First-principles data

[GGA-PBEsol] rhombohedral RhAg2KF6 [R-3], cell parameters taken from RbAg2RhF6: lowest optical phonon at the zone centre (negative if imaginary) = 59.85 cm⁻¹, mean electronic relative permittivity = 3.093, long-wavelength refractive index (mean over directions) = 1.759, birefringence (extraordinary less ordinary index) = -0.001
[r²SCAN] rhombohedral KBrF6 (potassium hexafluorobromate(V)) [R-3], cell parameters taken from KClF6: lowest optical phonon at the zone centre (negative if imaginary) = 85.46 cm⁻¹, mean electronic relative permittivity = 2.501, long-wavelength refractive index (mean over directions) = 1.582, birefringence (extraordinary less ordinary index) = 0.036
[HSE] orthorhombic V3C2N [Immm], +1% (001) biaxial strain: lowest optical phonon at the zone centre (negative if imaginary) = -176.2 cm⁻¹
[HSE] HfO2 [Pa-3], on the lattice of RuO2: lowest optical phonon at the zone centre (negative if imaginary) = -253.4 cm⁻¹
[r²SCAN] monoclinic Hf3Sr2O8 [C2/m]: lowest optical phonon at the zone centre (negative if imaginary) = 88.63 cm⁻¹, mean electronic relative permittivity = 3.534, long-wavelength refractive index (mean over directions) = 1.880
[r²SCAN] Ba3In2O5Se [P4/mmm]: lowest optical phonon at the zone centre (negative if imaginary) = 51.81 cm⁻¹
[PET-OMat-S (machine-learned potential)] orthorhombic Hg2Cs [Imma] (remark: doubtful: it relaxed to a cell whose proportions differ from the given one's by over 8%): lowest optical phonon at the zone centre (negative if imaginary) = 18.30 cm⁻¹
[GGA-PBEsol] rhombohedral ordered CdS0.375Se0.625 [R3m]: lowest optical phonon at the zone centre (negative if imaginary) = 17.46 cm⁻¹, mean lattice thermal conductivity at 300 K = 5.763 W/(m K), lattice thermal conductivity across the c axis at 300 K = 5.861 W/(m K), lattice thermal conductivity along the c axis at 300 K = 5.568 W/(m K), mean lattice thermal conductivity at 300 K with a single isotope of each element = 5.896 W/(m K)
[GGA-PBEsol] tetragonal AlIn2Hf [I-4m2]: lowest optical phonon at the zone centre (negative if imaginary) = 71.89 cm⁻¹
[rVV10] triclinic Al2AsPSe8 [P1], cell parameters taken from Sc2AsPSe8: lowest optical phonon at the zone centre (negative if imaginary) = 29.18 cm⁻¹
[SevenNet-0 (machine-learned potential)] monoclinic Au2InScO6 [P2/m]: lowest optical phonon at the zone centre (negative if imaginary) = 61.83 cm⁻¹
[GGA-PBEsol] cubic TlLiCs2Cl6 [Fm-3m]: lowest optical phonon at the zone centre (negative if imaginary) = 39.61 cm⁻¹, mean electronic relative permittivity = 3.545, long-wavelength refractive index (mean over directions) = 1.883, birefringence (extraordinary less ordinary index) = 0.000